Cs2Pb2Sn2O7 (P-3) by DFT-PBE (remark: doubtful: it includes the strain energy of another functional's geometry) -> formation enthalpy -1.3 eV atom⁻¹
corundum-type cobalt sesquioxide by DFT-PBEsol (remark: doubtful: it includes the strain energy of another functional's geometry) -> formation enthalpy -1.2 eV atom⁻¹
Ga5N2PSb2 (Cm) by LAK (remark: doubtful: it includes the strain energy of another functional's geometry) -> formation enthalpy -0.1 eV atom⁻¹
GeSi2 (C2/c) by AM05 (remark: doubtful: it includes the strain energy of another functional's geometry) -> formation enthalpy 0.0 eV atom⁻¹
SiO2 (P6222) by SevenNet-l3i5 (machine-learned potential) -> formation enthalpy -2.8 eV atom⁻¹ [experiment: SiO2 (phase not stated): formation enthalpy = -910.9 kJ/mol, or -3.147 eV/atom (298 K)]
ordered Sn0.5Ge0.5TeSe, 2D sheet by PET-OMat-S (machine-learned potential) -> formation enthalpy -0.1 eV atom⁻¹
NaAgF2 (Pm) by DFT (LDA) (remark: doubtful: it includes the strain energy of another functional's geometry) -> formation enthalpy -1.9 eV atom⁻¹
TiV2H4 (I4_1/a) by LAK (remark: doubtful: it includes the strain energy of another functional's geometry) -> formation enthalpy -0.3 eV atom⁻¹
ordered Na0.5Li0.5CuSe (P4mm) by PET-OMAD-S (machine-learned potential) -> formation enthalpy -0.6 eV atom⁻¹
Pb2SnSeTe2 (P-3m1) by DFT-PBE -> formation enthalpy -0.4 eV atom⁻¹
CaPd2Ge2 (I4/mmm) by DFT-PBE -> formation enthalpy -0.7 eV atom⁻¹
ordered Hf0.5Zr0.5S2 (P2/m) by DFT-PBEsol (remark: doubtful: it includes the strain energy of another functional's geometry) -> formation enthalpy -1.6 eV atom⁻¹
SnGe2Si21 (Cmm2) by DFT-PBE -> formation enthalpy 0.1 eV atom⁻¹
Sc3In2N5 (C2/m) by PET-OMAD-S (machine-learned potential) -> formation enthalpy -1.2 eV atom⁻¹
thortveitite-type zinc pyrovanadate by PW91 (remark: doubtful: it includes the strain energy of another functional's geometry) -> formation enthalpy -2.1 eV atom⁻¹
GeSb2Se4 (R3m) by optB86b-vdW -> formation enthalpy -0.3 eV atom⁻¹